Computed values

Crystal  Space group  Case  Method  Remark  Result
La4ZnCdAs8  I-42m  +1.5% axial strain in the [100] direction  DFT (r2SCAN)  -  cell length c 21.30 Å; density ρ 6.358 g/cc; nearest-neighbor distance averaged over all atoms 2.778 Å; shortest center-to-vertex distance in the La coordination polyhedron 3.025 Å; distance from La to its farthest first-shell neighbor 3.462 Å; mean strain normal to the load axis -0.388 %
TaPd5Zn4  P4/mmm  -  DFT-PBEsol  -  average DOS within approximately ±0.2 eV of the Fermi level 0.324 states/eV per atom; Hill-averaged shear modulus GH 71.86 GPa; modulus of elasticity (Hill average) 190.0 GPa; elastic modulus C11 294.0 GPa; elastic modulus C12 96.65 GPa; elastic modulus C13 151.6 GPa
Na3PS4  Pmn2_1  -  PBEsol+D3(BJ)  doubtful: it includes the strain energy of another functional's geometry  formation energy -0.94 eV/atom
Au5Sn  R32  (0001)-plane biaxial strain: -3%  DFT (r2SCAN)  -  εzz (z normal to the (0001) plane) 4.134 %
BaPtPb  P2_13  -  LAK  doubtful: the average over energy may be far from the value at the Fermi level itself, and can even change the other way  average DOS within approximately ±0.4 eV of the Fermi level 0.351 states/eV per atom
Sc4CSeS2  Cmmm  -  DFT (r2SCAN)  -  a-axis lattice constant 7.399 Å; unit-cell edge length b 10.31 Å; cell length c 3.580 Å; density ρ 4.074 g/cc; nearest-neighbor distance averaged over all atoms 2.453 Å
Bi4SeSTe4  Pm  -  rev-vdW-DF2  -  volume per atom 32.4 Å³ per atom
Ag4Cd2SiGeS8  Pm  (001)-plane biaxial strain: -1%  hybrid DFT (HSE06)  -  theoretical electronic band gap 2.08 eV
AgAl3Bi2Se2  P-4m2  under an applied pressure of 1 GPa  DFT (LDA)  -  volume per atom 26.6 Å³ per atom
YAuO2  P63/mmc  -3% uniaxial strain along [11-20]  DFT-PBEsol  -  hole conductivity effective mass (directional harmonic mean) 0.687 m_e; energy relative to the unstrained structure 6.594 meV atom⁻¹; longitudinal stress in uniaxial tension (+) or compression (−) -4.218 GPa
Ca2CeAgS4  P2/m  -  hybrid DFT (HSE06)  doubtful  theoretical electronic band gap 1.46 eV
Zr2MnIn  P4/mmm  under an applied pressure of 7.5 GPa  AM05  -  net magnetization 0.70 μB/atom
BaPb5  P6/mmm  -  MACE-MPA-0 (machine-learned potential)  without LO-TO splitting  highest Γ-point phonon frequency 94 cm^-1
PuCo2Si2  Fmmm  -  hybrid DFT (HSE06)  -  net magnetization 0.00 μB/atom
V6Zn2N  P4/mmm  -  DFT-PBEsol  -  formation energy -0.37 eV/atom
HgZnSi2O6  P3m1  -  hybrid DFT (HSE06)  -  theoretical electronic band gap 1.09 eV
Ti2NbCu6Al3  P4/mmm  -1% biaxial strain in the (001) plane  hybrid DFT (HSE06)  -  theoretical electronic band gap 0.00 eV
Ti2IrSi2  P4/mbm  -  SevenNet-0 (machine-learned potential)  -  lowest zone-center optical phonon frequency (negative if imaginary) 43.26 cm^-1
Fe3Co2Pt4Ni3  P2/m  -  EV93  -  average DOS within approximately ±0.4 eV of the Fermi level 0.684 states/eV per atom; spin polarization around the Fermi energy -44.92 %; maximum local spin moment 3.040 μ_B
Zn5STe4  I-4  -  DFT (r2SCAN)  -  theoretical electronic band gap 1.84 eV
Cs2PdHg2Cl8  C2/m  -  SCAN  doubtful: it includes the strain energy of another functional's geometry  formation energy -1.28 eV/atom
AuIn3As2S2  P-4m2  -  BEEF-vdW  -  volume per atom 27.8 Å³ per atom
FePt6Ni  P4/mmm  (001)-plane biaxial strain: +2%  DFT-PBEsol  -  volume per atom 14.3 Å³ per atom
C14H4S12  P-1  -3% equibiaxial strain in (001), other strain components zero  r2SCAN+D3(BJ)  -  nearest-neighbor distance averaged over all atoms 1.435 Å; shortest center-to-vertex distance in the H coordination polyhedron 1.082 Å; distance from H to its farthest first-shell neighbor 1.083 Å
Ag2Al  Cmcm  -  DFT (r2SCAN)  -  average DOS within approximately ±0.2 eV of the Fermi level 0.263 states/eV per atom; Hill-averaged shear modulus GH 35.80 GPa; modulus of elasticity (Hill average) 96.68 GPa; Poisson's ratio (Voigt–Reuss–Hill average) 0.350; longitudinal wave velocity of the polycrystalline aggregate 4.357 km/s; shear sound speed (polycrystalline) 2.092 km/s
CrVO4-type AlPO4  -  -  evGW0@r2SCAN  -  theoretical minimum direct energy gap 8.942 eV
SrCoSb  P63/mmc  -  OFR2  -  formation energy -0.39 eV/atom
InB3N2P2  Pmm2  -  TM  doubtful: it includes the strain energy of another functional's geometry  formation energy 0.11 eV/atom
CaSnAs2O8  C2/m  -  DFT (r2SCAN)  -  electron effective mass 0.45 m_e
Mg3Y4Ga  P4/mmm  -  PET-OMat-S (machine-learned potential)  -  Hill-averaged shear modulus GH 23.77 GPa; modulus of elasticity (Hill average) 60.51 GPa; elastic modulus C11 59.44 GPa; elastic modulus C12 38.70 GPa; elastic modulus C13 37.13 GPa; elastic modulus C33 55.13 GPa
Pb2Hg2S3Te  Pmmm  -  DFT (r2SCAN)  -  theoretical electronic band gap 0.00 eV
AgZnPO4  I-4  -  RPA@r2SCAN  -  formation energy -1.77 eV/atom